Task: estimate the Tersoff (force field) result for wurtzite GaAs (+2.4% uniaxial strain along [0001]).
Answer: energy relative to the unstrained cell 4.013 meV/atom and uniaxial stress, positive in tension 2.391 GPa